Simulation summary

Task: estimate the r2SCAN+rVV10 result for a substitutional Zn impurity at the Al site (Zn<sub>Al</sub>) in Pt<sub>2</sub>Al [Pnma, #62] (1-in-8 replacement) (remark: doubtful: it includes the strain energy of another functional's geometry).
Answer: energy of substitution 1.3 eV

Task: estimate the DFT-PBEsol result for a substitutional Zn impurity at the Cu site (Zn<sub>Cu</sub>) in GdAuCu<sub>4</sub> [F-43m, #216] (1-in-16 replacement).
Answer: energy of substitution -0.2 eV

Task: estimate the hybrid DFT (HSE06) result for a substitutional Bi impurity at the Sb site (Bi<sub>Sb</sub>) (4-fold site) in ordered SrPd<sub>2</sub>P<sub>0.5</sub>Sb<sub>1.5</sub> [P-4m2, #115] (1-in-12 replacement) (remark: doubtful: it includes the strain energy of another functional's geometry).
Answer: energy of substitution 0.5 eV

Task: estimate the SOGGA11 result for a substitutional Hf impurity at the Sc site (Hf<sub>Sc</sub>) (8-fold site) in YSc<sub>4</sub>Ir<sub>5</sub> [P4/mmm, #123] (1-in-16 replacement).
Answer: energy of substitution -0.3 eV

Task: estimate the DFT (r2SCAN) result for a substitutional Ni impurity at the Cu site (Ni<sub>Cu</sub>) (6-fold site) in SrPtCu<sub>4</sub> [P-6m2, #187] (1-in-24 replacement).
Answer: energy of substitution 0.3 eV

Task: estimate the DFT-PBEsol result for a substitutional Sn impurity at the Ni site (Sn<sub>Ni</sub>) (site 1 of 2) in BaNi<sub>4</sub>O<sub>8</sub> [R-3m, #166] (1-in-8 replacement) (remark: doubtful).
Answer: energy of substitution -2.0 eV

Task: estimate the PET-OMat-S (machine-learned potential) result for a substitutional Sb impurity at the Ta site (Sb<sub>Ta</sub>) (4-fold site) in Ta<sub>5</sub>Si<sub>3</sub> [Fmmm, #69] (1-in-20 replacement).
Answer: energy of substitution 4.7 eV

Q: What does TPSS give for a substitutional Sb impurity at the Ti site (Sb<sub>Ti</sub>) in osbornite (TiN) (1-in-27 replacement) (remark: doubtful: it includes the strain energy of another functional's geometry)?
A: The energy of substitution is 7.4 eV.